crystal, symmetry, system, theory, DOS within ~0.4 eV of EF [states/eV per atom]
WAs2, C2/m, "Te substituting for As (6-fold site), 1 in 24", DFT (LDA), 0.431